methyl-terminated amorphous SiO₂ with residual OH (2.8 Si-CH₃ and 1.4 OH per nm²), a model of SiOCH, reaction [C5H9N2]* + RuO4 → [C5H9N2]O2RuO2* at a full inhibitor layer of 1,3-dimethylimidazol-2-ylidene (bound by IMe + H* → C5H9N2*; 0.7 per nm²), 1.45 nm² of surface per supercell; optB88-vdW//r2SCAN+rVV10 (remark: not checked against measurements; an unconfirmed saddle; one patch of a glass that a learned potential made; the slab may have a lower form); transition-state energy (relative to the separated reactants): 0.16 eV; activation barrier (from the adsorbed state): 0.69 eV
bare Ru(0001), reaction Ru(tmm)(CO)3 → Ru(tmm)(CO)2* + CO* (Ru(tmm)(CO)3 = tricarbonyl(trimethylenemethane)ruthenium) at a full inhibitor layer of pentanenitrile (bound by BuCN → C5H8N* + ½ H2; 2.5 per nm²), 1.57 nm² cell; r2SCAN+rVV10 (remark: not checked against measurements; from a constrained structure, not a true saddle; the inhibitors move aside, over an unknown barrier; the top may be a constrained point on the way into the layer); transition-state energy (relative to the separated reactants): 0.13 eV; shift of the transition-state energy by the inhibitor (inhibited less uninhibited surface, each at its best site): 4.06 eV
a-Si₃N₄ with an areal density of 4.3 per nm² for NH₂ and 4.3 per nm² for NH, reaction [C2H3O2]* + Hf(NEtMe)4 → NEtMe* + [C2H3O2]Hf(NEtMe)3 (Hf(NEtMe)4 = tetrakis(ethylmethylamido)hafnium) at a full inhibitor layer of acetic acid (bound by AcOH + NH2* → C2H3O2* + NH3; 4.3 per nm²), 1.16 nm² of surface per supercell; HSE06-D3(BJ)//r2SCAN+rVV10 (remark: not checked against measurements; from a constrained structure, not a true saddle; its edge-sharing tetrahedra may be unusually reactive; one patch of a glass that a learned potential made; the slab has a lower form); transition-state energy (relative to the separated reactants): 1.89 eV
clean (110) surface of tungsten, reaction MoCl5 → MoCl5* (between the inhibitors) at a full inhibitor layer of C6H6 (bound by C6H6 → C6H5* + ½ H2; 2.7 per nm²), 1.48 nm² of surface per supercell; optB88-vdW//r2SCAN+rVV10 (remark: not checked against measurements; the inhibitors move aside, over an unknown barrier; the top may be a constrained point on the way into the layer); transition-state energy (relative to the separated reactants): 0.05 eV
amorphous HfO2 with 6.7 OH per nm², reaction O-[C4H12NSi]* + Hf(NMe2)4 → O-Hf(NMe2)3* + [C4H12NSi]NMe2 (Hf(NMe2)4 = tetrakis(dimethylamido)hafnium) at a full inhibitor layer of bis(dimethylamino)dimethylsilane (bound by SiMe2(NMe2)2 + H* → SiC4H12N* + C2H7N; 1.7 per nm²), less one molecule per cell,, 1.19 nm² cell; optB88-vdW//r2SCAN+rVV10 (remark: not checked against measurements; from a constrained structure, not a true saddle; one patch of a glass that a learned potential made); transition-state energy (relative to the separated reactants): -0.44 eV; activation barrier (from the adsorbed state): 1.27 eV
amorphous Al₂O₃ film surface with an areal OH density of 7.2/nm², reaction [C3H7O]* + Mo(CO)6 → [C3H7O]Mo(CO)5* + CO at a full inhibitor layer of isopropanol (bound by iPrOH + OH* → C3H7O* + H2O; 3.6 per nm²), less one molecule per cell,, 1.11 nm² of surface per supercell; r2SCAN+rVV10 (remark: not checked against measurements; one patch of a glass that a learned potential made; the slab has a lower form); transition-state energy (relative to the separated reactants): 0.70 eV; activation barrier (from the adsorbed state): 1.40 eV; reaction energy (from the separated reactants to the adsorbed products): 0.32 eV; reaction energy (from the separated reactants to the separated products): 0.33 eV